DD-PBE0 on HSE06 geometries predicts that a nearest-neighbor Mn_Ga–Mg_Ga pair in GaN (charge +1, spin 1, about Cs symmetry, nucleus: Ga with 4 N at 1.93 to 2.05 Å, 3.19 Å from the atom with the most spin) (remark: the isotropic part lacks core polarization) has a Fermi contact term for ⁶⁹Ga of 24.2 MHz and a ⁶⁹Ga anisotropic hyperfine parameter b (A∥ = a + 2b) of 1.67 MHz.